Sb2GeO5 in Cmc21, no. 36 by DFT-PBEsol => formation energy -1.4 eV/atom
Rb4H4TeS3 in Cm, no. 8 by r2SCAN+D3(BJ) => formation energy -0.7 eV/atom
Y2CuGa in Fm-3m, no. 225 by MS-PBEl => formation energy -0.5 eV/atom
AlSiP in P3m1 by PET-OMat-S (machine-learned potential) => formation energy -0.4 eV/atom
NaIH6 in R-3m, no. 166 by PET-MAD-S 1.6+D3(BJ) (machine-learned potential) (remark: doubtful: it relaxed to a cell whose proportions differ from the given one's by over 8%) => formation energy 0.8 eV/atom
BeZn3STe3 in R3m by optB88-vdW => formation energy -0.5 eV/atom
MgAu6In in P-6m2, no. 187 by OFR2 => formation energy -0.3 eV/atom
WCoAl5 in P4/mmm, no. 123 by DFT-PBEsol => formation energy -0.2 eV/atom
Hf2TiS3Se3 in P3m1 by DFT (LDA) (remark: doubtful: it includes the strain energy of another functional's geometry) => formation energy -1.4 eV/atom
Pt2SiGe3 in P3m1, no. 156 by DFT (LDA) => formation energy -0.1 eV/atom
In4PAsSb2 in Cm, no. 8 by DFT-PBEsol => formation energy -0.1 eV/atom
Mg2Sc2Au3Zn in P-4m2, no. 115 by r2SCAN+SOC => formation energy -0.7 eV/atom